AlB2-type MgB2, +4.5% shear strain between [1-100] and [11-20] by HSE → lowest optical-branch frequency at the BZ center (negative for an imaginary mode) 324.4 cm-1
MoBiN3 (Cmcm), -3% biaxial strain in the (001) plane by HISS → lowest optical-branch frequency at the BZ center (negative for an imaginary mode) -70.29 cm-1
Hg4Zn2Se3S3 (P1), on the lattice of Cd2Hg4Se3S3 by PET-OMAD-S (machine-learned potential) → lowest optical-branch frequency at the BZ center (negative for an imaginary mode) 27.25 cm-1
MoW2Ta2 (I4mm), +3% uniaxial strain along [100] by EAM (force field) → lowest optical-branch frequency at the BZ center (negative for an imaginary mode) 90.09 cm-1
In2AlMg (I-4m2), -1.5% biaxial strain in the (001) plane by r²SCAN → lowest optical-branch frequency at the BZ center (negative for an imaginary mode) 83.33 cm-1
ordered Cd0.25Zn0.75O (P-4m2), +0.5% uniaxial strain along [001] by r²SCAN → lowest optical-branch frequency at the BZ center (negative for an imaginary mode) 63.94 cm-1
InIr3 (Pm-3m), on the lattice of Pt3In by r²SCAN → lowest optical-branch frequency at the BZ center (negative for an imaginary mode) 69.60 cm-1
AtBr3 (Cmc21), on the lattice of AtCl3 by PET-MAD-S 1.6+D3(BJ) (machine-learned potential) → lowest optical-branch frequency at the BZ center (negative for an imaginary mode) 12.52 cm-1
ordered KCd0.5Zn0.5F3 (Fm-3m) by PET-MAD-S 1.6 (machine-learned potential) → lowest optical-branch frequency at the BZ center (negative for an imaginary mode) -69.58 cm-1
SrCaAu2Ga2 (P-3m1), -0.75% uniaxial strain along [1-100] by SevenNet-0 (machine-learned potential) → lowest optical-branch frequency at the BZ center (negative for an imaginary mode) 41.61 cm-1
PtPdMg2Ca (Cmcm) by PET-MAD-S 1.6 (machine-learned potential) → lowest optical-branch frequency at the BZ center (negative for an imaginary mode) 56.55 cm-1
Au3Ta2 (P4/nmm) by MACE-MPA-0 (machine-learned potential) → lowest optical-branch frequency at the BZ center (negative for an imaginary mode) 39.39 cm-1
TiAl3-type Pd3Ta, +2.4% uniaxial strain along [100] by PET-MAD-S 1.6 (machine-learned potential) → lowest optical-branch frequency at the BZ center (negative for an imaginary mode) 112.8 cm-1
ordered Ti0.5Zr0.5S1.5Se0.5 (Cm) by rVV10 → lowest optical-branch frequency at the BZ center (negative for an imaginary mode) -47.05 cm-1
K2CdPbO4 (I-42m) by SevenNet-0 (machine-learned potential) → lowest optical-branch frequency at the BZ center (negative for an imaginary mode) 68.19 cm-1
ScSbSe (P4/nmm), +4.5% uniaxial strain along [001], other dimensions held by r²SCAN → lowest optical-branch frequency at the BZ center (negative for an imaginary mode) 46.79 cm-1
Pt7Ni2 (P-31m) by MEAM (force field) → lowest optical-branch frequency at the BZ center (negative for an imaginary mode) 75.00 cm-1
BeZn4S4Te (R3m) by GGA-PBEsol → lowest optical-branch frequency at the BZ center (negative for an imaginary mode) 35.04 cm-1
ordered In0.6Ga0.4As0.8Sb0.2 (R3m), +2% biaxial strain in the (0001) plane by GGA-PBEsol → lowest optical-branch frequency at the BZ center (negative for an imaginary mode) 28.36 cm-1
GaSr3O (Pm-3m) by LDA → lowest optical-branch frequency at the BZ center (negative for an imaginary mode) 74.28 cm-1
YBiV2O8 (I-4m2) by GGA-PBEsol → lowest optical-branch frequency at the BZ center (negative for an imaginary mode) 76.89 cm-1, average ε∞ 5.058, long-wavelength refractive index n∞ averaged over polarisation directions 2.249, ne − no 0.280
Sb2Se2Te (R3m), -3% uniaxial strain along [0001] by PET-OMat-S+D3(BJ) (machine-learned potential) → lowest optical-branch frequency at the BZ center (negative for an imaginary mode) 52.75 cm-1
ZnHgMgSe3 (P3m1), -3% biaxial strain in the (11-20) plane, other dimensions held by HSE → lowest optical-branch frequency at the BZ center (negative for an imaginary mode) 25.65 cm-1
ScZn2SbO6 (R3), +3.6% uniaxial strain along [0001] by GGA-PBEsol → lowest optical-branch frequency at the BZ center (negative for an imaginary mode) 86.69 cm-1, average ε∞ 4.732, long-wavelength refractive index n∞ averaged over polarisation directions 2.175, ne − no 0.003